At the PBEsol level, the (001) surface of Li2O (P42/mnm) (9.2 Å film) shows an ionization potential of 4.87 eV.
According to r²SCAN+D3(BJ)-ATM, the (010) surface plane of monoclinic SnCdAsSb (Cc) (4.5 Å thick) has an ionization potential of 5.22 eV.
At the rVV10 level, a sheet of 14H-PbI2 (P3m1) (3 layers) shows an ionization potential of 6.28 eV.
At the HSE12s level, the (001) surface plane of triclinic CuTa2O6 (copper(II) tantalate) (P-1) (17.8 Å thick) (remark: not the ground state) shows an ionization potential of 6.89 eV.
At the LDA level, the (10-10) surface of CdSn3Se4 (R-3m) (3.6 Å film) shows an ionization potential of 4.94 eV.
At the HISS level, the (110) surface plane of tetragonal ScRbO2 (I-42d) (10.5 Å thick) shows an ionization potential of 5.72 eV.
According to r²SCAN+D3(BJ), a 2D form of monoclinic RhBr3 (rhodium(III) bromide) (C2/m) (1L nanosheet) has an ionization potential of 6.44 eV.
According to HSE06, the (010) surface plane of monoclinic Tl3Cs2Cl5 (C2/m) (6.8 Å thick) has an ionization potential of 5.30 eV.
According to LDA, the (110) surface plane of tetragonal MoGeO4 (I41md) (6.8 Å thick) has an ionization potential of 5.80 eV.
At the PBEsol level, the (010) surface plane of orthorhombic Zn2MgS3 (Imm2) (5.8 Å thick) shows an ionization potential of 6.44 eV.
According to HSE06, the (010) surface plane of monoclinic SnPtSc2 (P21/m) (4.4 Å thick) has an ionization potential of 3.88 eV.
According to TASK, the (010) surface plane of orthorhombic Pb2MgSSe2 (Imm2) (11.8 Å thick) has an ionization potential of 4.25 eV.